Simulation summary

DFT (r2SCAN) run on ordered Ta₀.₂₅Nb₀.₇₅Se₂ in P2/m, neutral Se monovacancy (V_Se) (site 2 of 4), 24-atom cell, from the pure elements finished: E_f = 2.57 eV
rVV10 run on SnMoS₂Se₂ in P3m1, neutral Se-on-Sn antisite (Se_Sn) (next to 6 Se), 36-atom cell, from the pure elements finished: E_f = 0.08 eV
DFT (PBEsol) run on orthorhombic tungsten hemicarbide, neutral W monovacancy (V_W), 24-atom cell, W-rich finished: E_f = 2.18 eV
DFT (r2SCAN) run on NbSi₃C₄ in P3m1, neutral Li at an interstitial site (Liᵢ), 32-atom cell, from the pure elements (remark: doubtful) finished: E_f = 0.89 eV